| Formula | Space group | System | Theory | Average δ(²⁷Al) [ppm] | Largest ²⁷Al chemical shielding span (σ_33 − σ_11) [ppm] |
|---|---|---|---|---|---|
| Sr3Al3N5 | P-1 | element: Al | GIPAW in r2SCAN-L, on the structure from r2SCAN | 107 | 36 |